At the DFT-PBEsol level, MoSi2-type Al2Fe (#139) shows a VRH shear modulus G of 116.1 GPa, a Young's modulus E in the Hill approximation of 279.2 GPa, a stiffness matrix element C11 of 279.3 GPa, a stiffness matrix element C12 of 96.34 GPa, a stiffness matrix element C13 of 111.1 GPa and a stiffness matrix element C33 of 217.8 GPa.
At the DFT-PBE level, orthorhombic Co5Fe6Ni (#47) shows a magnetic moment of 2.2 μB per atom.
According to PET-OMAD-S (machine-learned potential), cubic CdInSn2 (#225) has a stiffness matrix element C11 of 44.00 GPa, a stiffness matrix element C12 of 54.55 GPa and a stiffness matrix element C44 of 6.68 GPa.
At the DFT-r2SCAN level, an atomically thin sheet of SeTeW (remark: doubtful) shows a CBM depth below vacuum of 3.3 eV.
At the PET-MAD-S 1.6 (machine-learned potential) level, monoclinic Al4As6Ga3P (#8) shows a B0 of 68 GPa.
According to MACE-MPA-0 (machine-learned potential), cubic CdDyO6SbSr (#216) has a formation energy per atom of -2.3 eV per atom.
At the DFT-PBE level, cubic Al2NiTi (#225) (at 4.5 GPa) shows a mean density of states in a window of roughly ±0.2 eV centred on EF of 1.007 states/eV per atom, a ⟨vF⟩ of 2.237 10⁵ m/s and a spin polarisation in the vicinity of the Fermi level of 5.98 %.
According to DFT-PBEsol, monoclinic GePd4Si (#12) (-3.6% biaxial strain in the (001) plane) has a mean density of states in a window of roughly ±0.2 eV centred on EF of 0.384 states/eV per atom, a ΔE vs. the undeformed cell of 25.53 meV atom⁻¹ and a half-trace of the in-plane stress tensor (compression negative) of -6.638 GPa.
According to DFT-PBEsol, tetragonal AgO (#131) (-0.8% biaxial strain in the (001) plane) has an εzz (z normal to the (001) plane) of 0.852 %.
According to DFT-PBE, rhombohedral Ge2PbSi (#160) (-2% biaxial strain in the (11-20) plane) (remark: doubtful: the k-mesh, or the interpolation on it, may be too coarse) has a mean density of states in a window of roughly ±0.2 eV centred on EF of 0.141 states/eV per atom and a ⟨vF⟩ of 5.717 10⁵ m/s.
According to PBEsol0, SiGe (P3m1) has a calculated band gap of 1.7 eV. Experiment gives Si0.5Ge0.5 (alloy, amorphous) an optical gap of 1.45 eV (film, hydrogenated a-Si,Ge:H, about 50 at.% Ge, glow discharge, Tauc plot).
At the DFT-PBEsol level, trigonal AlCHfNb (#164) (-1.5% uniaxial strain along [0001]) shows an average volume per atom of 15 Å³ per atom.
At the DFT-r2SCAN level, trigonal CuGeS5Sb2 (#156) shows a mean density of states in a window of roughly ±0.2 eV centred on EF of 0.460 states/eV per atom.
At the DFT-PBEsol level, monoclinic S5Se3Sn4 (#8) (-1% biaxial strain in the (001) plane) (remark: doubtful) shows a hole conductivity effective mass (directional harmonic mean) of 0.553 mₑ.
At the DFT-PBE level, B2 AlNi (#221) (+2% uniaxial strain along [110], other dimensions held) shows a mean density of states in a window of roughly ±0.2 eV centred on EF of 0.434 states/eV per atom, a ⟨vF⟩ of 6.826 10⁵ m/s, a ΔE vs. the undeformed cell of 4.185 meV atom⁻¹ and a σ_uniaxial (tensile > 0) of 5.598 GPa.
At the DFT-PBEsol level, ZrSi4C3Ge2 (P3m1) shows a theoretical density of 4.635 g cm⁻³, a mean nearest-neighbor separation of 2.078 Å, a unit-cell parameter a of 3.104 Å, a c lattice constant of 16.52 Å and an average distance from the Zr site to its 10 nearest neighbors of 2.980 Å.